Simulation summary

Si$_{5}$GeN$_{8}$ [I$\bar{4}$, No. 82] | PET-OMat-S (machine-learned potential) | Ge$_{3}$N$_{4}$–Si$_{3}$N$_{4}$ mixing energy (I$\bar{4}$3d endmembers as reference): 4.010 meV/atom